With r2SCAN meta-GGA, we obtain for La2MnPt4Sn3 (space group P-4m2, No. 115) a computed band gap of 0.00 eV.
With HSE06 hybrid DFT, we obtain for β-HgO2 a computed band gap of 1.80 eV.
Calculations on Co2SeS (space group P2, No. 3) with HSE06 hybrid DFT yield a computed band gap of 0.98 eV.
Calculations on Cs4InBr5 (space group I4, No. 79) with r²SCAN+rVV10 yield a computed band gap of 3.54 eV.